Calculated properties

At the r2SCAN+rVV10 level, H2 adsorbed on amorphous MoO3 with 4.1 OH per nm² (a model of molybdenum's native oxide), carrying the product of Mo(cht)(CO)3 → Mo(cht)(CO)2* + CO (1.46 nm² cell) (remark: one patch of a glass that a learned potential made; the precursor's own reaction is doubtful; the reference surface relaxed to a lower form) shows a closest H···O contact, H of the molecule to O of the surface of 2.67 Å and a net Bader charge of the adsorbed molecule of 0.00 e.